Simulation summary

YMgRh2Si2 (space group P-3m1) by DFT-r2SCAN => shear elastic modulus 66.6 GPa, tensile modulus 169 GPa, Poisson coefficient 0.27, density 6.18 g/cm^3, modulus of hydrostatic compression 121 GPa, universal anisotropy index A^U 0.66
monoclinic Tl$_{2}$BaNp$_{3}$O$_{12}$ (space group C2/m) by r²SCAN+U => hull distance 102 meV atom⁻¹, density 7.51 g/cm^3
monoclinic Ba$_{5}$NiAu (space group C2/c) by DFT-r2SCAN => Ba 5d projected DOS at the Fermi level (states/eV per Ba atom) 0.59, Ni 3d projected DOS at the Fermi level (states/eV per Ni atom) 0.12, Au 5d projected DOS at the Fermi level (states/eV per Au atom) 0.021
tetragonal Nb$_{5}$Rh$_{4}$Pd (space group P4/mmm) by DFT-r2SCAN => calculated band gap 0.00 eV
trigonal Ca$_{3}$Pt$_{9}$SiB$_{2}$ (space group P$\bar{3}$m1) by DFT-r2SCAN => optical dielectric constant (real part, 633 nm) 3.9, ε″(633 nm) 26
triclinic Sr$_{4}$(BO$_{3}$)$_{2}$(O$_{2}$) (space group P$\bar{1}$) by DFT-r2SCAN => elastic stiffness constant C$_{11}$ 74.7 GPa, elastic stiffness constant C$_{12}$ 47.1 GPa, elastic stiffness constant C$_{13}$ 36.3 GPa, elastic stiffness constant C$_{22}$ 138 GPa, elastic stiffness constant C$_{23}$ 57.1 GPa, elastic stiffness constant C$_{33}$ 116 GPa
rhombohedral AlNb$_{3}$(AsO$_{4}$)$_{6}$ (space group R3) by DFT-r2SCAN => bandgap pressure coefficient α$_{P}$ -7.3 meV/GPa, calculated dE_g/d ln V 0.28 eV, calculated dE_g^dir/d ln V 0.34 eV, modulus of hydrostatic compression 38.8 GPa
trigonal Cs$_{2}$In$_{4}$O$_{7}$ (space group P$\bar{3}$1m) by DFT-r2SCAN => hull distance 21 meV atom⁻¹, cohesive energy (E$_{coh}$) 4.11 eV per atom, density 6.55 g/cm^3
Y4Mg3Ni2 (space group P2/m) by DFT-r2SCAN => imaginary dielectric function ε$_{2}$ (interband only) at 3 eV 10, imaginary dielectric function ε$_{2}$ (interband only) at 5 eV 4.8
monoclinic NiRhIr$_{2}$ (space group C2/m) by DFT-r2SCAN => shortest Ir–Ir distance 2.63 Å, nearest-neighbour bond length d(Ni–Ir) 2.64 Å, nearest-neighbour bond length d(Rh–Ir) 2.66 Å
monoclinic ZnNi$_{3}$(P$_{2}$O$_{7}$)$_{2}$ (space group P2$_{1}$/c) by DFT-HSE06 => calculated band gap 5.30 eV
tetragonal Pd$_{5}$In$_{2}$Sb (space group I4/mmm) by DFT-r2SCAN => nearest-neighbour bond length d(Pd–In) 2.74 Å, shortest Pd–Pd distance 2.80 Å, nearest-neighbour bond length d(Pd–Sb) 2.80 Å
rhombohedral Hg$_{3}$SbBr (space group R$\bar{3}$c) by DFT-HSE06 => calculated band gap 0.00 eV
trigonal CsKPdCl$_{6}$ (space group P312) by r²SCAN+rVV10 => hole effective mass in the ab plane 23 m_0, m$_{h}$* (∥ c) 12 m_0
tetragonal Hf$_{2}$CrAl (space group P4/mmm) by DFT-r2SCAN => magnitude of m$_{s}$(Cr) with SOC 1.14 Bohr magnetons, net spin moment with SOC 0.72 μB per formula unit
monoclinic La$_{8}$MgCo$_{2}$ (space group C2/m) by DFT-r2SCAN => ω$_{p}$ 2.18 eV, Fermi velocity v$_{F}$ (rms) 2.45 ×10⁵ m/s, ρ$_{0λ}$ product 28.2 ×10⁻¹⁶ Ω m², lowest Drude plasma frequency 1.86 eV, maximum plasma frequency 2.60 eV, electrical resistivity times electron mean free path (ρ·λ) for transport along the best axis 21.4 ×10⁻¹⁶ Ω m²